Calculated properties

| Formula | System | Functional | Longest F–X distance (X = first-shell neighbor) [Å] | Relative volume variation [%] |
|---|---|---|---|---|
| α-CF4 | under 2 GPa pressure | HSE06+D3 | 1.324 | -14.19 |